According to r2SCAN+rVV10, the band of the Si-O stretch of OH bonded to Si (mixed with the antisymmetric Si-O stretch of O bonded to two Si; the lower in wavenumber of 2 such; one mode per cell) at the reacting site after the step O-H* + O-Si(nPr)Cl2* → (O)2Si(nPr)Cl* + HCl (earlier: Si(nPr)Cl3 binds at O-H and loses Cl as HCl) on amorphous SiO2 surface model (OH coverage = 4.1 nm⁻²) (cell area 1.5 nm²) (remark: not checked against measurements; one small patch, and a learned potential made the glass; the product may have lower forms) has an infrared intensity (per cell, field normal to the surface) of 110 km/mol. At the r2SCAN+rVV10 level, the band of the bend of OH bonded to two Zn (the lower in wavenumber of 2 such; one mode per cell) at the reacting site after the step O-H* + SiH3(NiPr2) → O-SiH3* + HNiPr2 on amorphous InGaZnO4 surface model (OH coverage = 6.9 nm⁻²) (cell area 1.2 nm²) (remark: not checked against measurements; one small patch, and a learned potential made the glass; the product may have lower forms; less sure, as it couples to atoms that were held) shows an infrared intensity (per cell, field normal to the surface) of 2.7 km/mol. According to rev-vdW-DF2, the band of the symmetric C-H stretch of CH3 bonded to three Ru (one mode per cell) at the reacting site before the step Me* + H* → CH4 (earlier: CH4 dissociates at a bond to H) on bare ruthenium (0001) substrate (cell area 1.0 nm²) (remark: not checked against measurements) has an infrared intensity (per cell, field normal to the surface) of 0.1 km/mol. According to rev-vdW-DF2, the band of the in-plane vibration of H bonded to three Rh (the lower in wavenumber of 2 such; one mode per cell) at the reacting site before the step Me* + H* → CH4 (earlier: CH4 dissociates at a bond to H) on bare rhodium (111) substrate (cell area 1.0 nm²) (remark: not checked against measurements) has an infrared intensity (per cell, field normal to the surface) of 0.0 km/mol. According to GGA-PBEsol, the band of the rock of CH3 bonded to Si (mixed with the antisymmetric Si-C stretch of CH3 bonded to Si; the 3rd highest in wavenumber of 3 such; 2 modes per cell) at the reacting site after the step SiMe3(NMe2) → SiMe3* + NMe2* on bare InAs(110) (1.6 nm² cell) (remark: not checked against measurements; the product may have lower forms; rough, from few k-points) has an infrared intensity (per cell, summed over both in-plane directions) of 12 km/mol. According to r2SCAN+rVV10, the band of the Si-H stretch of SiH bonded to two Cl and Si (one mode per cell) at the reacting site after the step SiH2Cl2(g) → SiHCl2* + H* (at the two atoms of one dimer (bare Si and bare Si)) on clean Si0.5Ge0.5(001)-2×1 (2.5 nm² cell) (remark: not checked against measurements; the product may have lower forms) has an infrared intensity (per cell, field normal to the surface) of 0.7 km/mol. At the GGA-PBEsol level, the band of the bend of OH bonded to two Al (the 2nd highest in wavenumber of 3 such; one mode per cell) at the reacting site after the step O-H* + (O)2HfCl2* → (O)3HfCl* + HCl (earlier: HfCl4 binds at O-H and loses Cl as HCl, then the grafted group loses Cl as HCl to another O-H) on α-Al2O3(0001) (hydroxylated, bridging OH: 15.3 nm⁻²) (cell area 1.4 nm²) (remark: not checked against measurements; the product may have lower forms) shows an infrared intensity (per cell, field normal to the surface) of 3.4 km/mol. According to r2SCAN+rVV10, the band of the Mo-O stretch of O bonded to C and three Mo (the higher in wavenumber of 2 such; one mode per cell) at the reacting site before the step OMe* → H2C=O* + H* (earlier: OMe is adsorbed alone) on bare Mo(110) (1.1 nm² cell) (remark: not checked against measurements) has an infrared intensity (per cell, field normal to the surface) of 0.0 km/mol. At the r2SCAN+rVV10 level, the band of the scissor of NH2 bonded to Si (2 modes per cell) at the reacting site before the step N-H* + SiMe3(NMe2) → N-SiMe3* + HNMe2 on β-phase Si3N4 (10-10) surface with areal densities of 4.5 NH2/nm² and 4.5 NH/nm² (cell area 1.3 nm²) (remark: not checked against measurements) shows an infrared intensity (per cell, field normal to the surface) of 41 km/mol. At the GGA-PBEsol level, the band of the O-H stretch of weakly hydrogen-bonded OH bonded to Al and Hf (one mode per cell) at the reacting site after the step O-H* + AlEt3 → O-AlEt2* + C2H6 on hydroxylated monoclinic HfO2(-111) slab carrying 2.3 bridging and 2.3 terminal OH groups per square nanometer (cell area 1.3 nm²) (remark: not checked against measurements; the product may have lower forms) shows an infrared intensity (per cell, field normal to the surface) of 3.2 km/mol. At the rev-vdW-DF2 level, the band of the antisymmetric B-H stretch of BH3 bonded to Si (one mode per cell) at the reacting site after the step B2H6(g) → BH3* + BH3(g) (at two neighbouring top atoms (bare Si and bare Si)) on otherwise H-terminated Si(111) (cell area 1.2 nm²) (remark: not checked against measurements; the product may have lower forms) shows an infrared intensity (per cell, field normal to the surface) of 2.1 km/mol. According to GGA-PBEsol, the band of the symmetric Ti-O stretch of O bonded to three Ti (the lower in wavenumber of 2 such; 7 modes per cell) on TiN(111) with a full layer of O on the sites of the next N layer and H on one O in three (cell area 0.9 nm²) (remark: not checked against measurements; an idealized termination) has an infrared intensity (per cell, field normal to the surface) of 0.0 km/mol. At the rev-vdW-DF2 level, the band of the Hf-Cl stretch of Cl bonded to Hf and W (one mode per cell) at the reacting site after the step HfCl4 → HfCl3* + Cl* on bare W(110) (1.1 nm² cell) (remark: not checked against measurements; the product may have lower forms) shows an infrared intensity (per cell, field normal to the surface) of 2.3 km/mol. According to r2SCAN+rVV10, the band of the Al-Mo stretch of Mo bonded to four Al, two Cl and O (mixed with the motion of the slab's own bonds; one mode per cell) at the reacting site after the step MoO2Cl2 → MoOCl2* + O* on bare aluminum (111) substrate (cell area 1.1 nm²) (remark: not checked against measurements; the product may have lower forms; less sure, as it couples to atoms that were held) has an infrared intensity (per cell, field normal to the surface) of 0.3 km/mol. According to GGA-PBEsol, the band of the O-H stretch of OH bonded to Ge (one mode per cell) at the reacting site after the step O-H* + HfCl4 → O-HfCl3* + HCl on Ge(100)-(2×1), with one OH and one H on each dimer, and every OH on the same side of the row (1.3 nm² cell) (remark: not checked against measurements; the product may have lower forms; rough, from few k-points) has an infrared intensity (per cell, summed over both in-plane directions) of 3.6 km/mol. According to GGA-PBEsol, the band of the rock of CH3 bonded to N (mixed with the antisymmetric N-C stretch of CH3 bonded to N; the 2nd highest in wavenumber of 3 such; 3 modes per cell) at the reacting site after the step SiMe3(NMe2) → SiMe3* + NMe2* on adsorbate-free (-111) face of monoclinic-phase ZrO2 (cell area 1.3 nm²) (remark: not checked against measurements; the product may have lower forms; rough, from few k-points) has an infrared intensity (per cell, summed over both in-plane directions) of 88 km/mol. According to rev-vdW-DF2, the band of the skeletal bend at C bonded to three C (mixed with the skeletal bend at CH bonded to two C and Ir; skeletal bend at CH bonded to two C and Pt; one mode per cell) at the reacting site after the step Pt(MeCp)Me3 → Pt(MeCp)Me2* + Me* on bare iridium (111) substrate (cell area 1.0 nm²) (remark: not checked against measurements; other bonds also changed, which the equation doesn't show; the product may have lower forms) has an infrared intensity (per cell, field normal to the surface) of 0.4 km/mol. At the GGA-PBEsol level, the band of the antisymmetric C-H stretch of CH3 bonded to N (3 modes per cell) at the reacting site after the step O-H* + Hf(NMe2)4 → O-Hf(NMe2)3* + HNMe2 on MgO(111) bearing 13.1 bridging OH per nm² (cell area 0.9 nm²) (remark: not checked against measurements; the product may have lower forms; rough, from few k-points) shows an infrared intensity (per cell, summed over both in-plane directions) of 84 km/mol. At the r2SCAN+rVV10 level, the band of the S-H stretch of weakly hydrogen-bonded SH2 bonded to Zn (the highest in wavenumber of 4 such; one mode per cell) on zinc-blende ZnS(110) with 1 ML of H2S (one per surface Zn), one-third dissociated into SH and H (cell area 1.2 nm²) (remark: not checked against measurements) shows an infrared intensity (per cell, field normal to the surface) of 14 km/mol.